Within r2SCAN meta-GGA, ordered Hf0.25Zr0.75Sb in P3m1 is found to have an unscreened Drude plasma frequency ħω_p of 2.52 eV, a smallest eigenvalue of the unscreened plasma frequency tensor of 2.05 eV, a lowest plasmon excitation energy of 16.80 eV, a solar absorptance of an opaque sample of 48 %, a visible light transmittance of a 10 nm film of 34 % and a spectral width of the hyperbolic regime of 0.00 eV.